| compound | theory | remark | reaction energy (each species adsorbed separately) [eV] |
|---|---|---|---|
| reaction CH3C(O)NC* + O* → CH2C(O)NC* + OH* on the Ru(10-15) surface | r2SCAN+rVV10//rev-vdW-DF2 | not checked against measurements | 0.05 |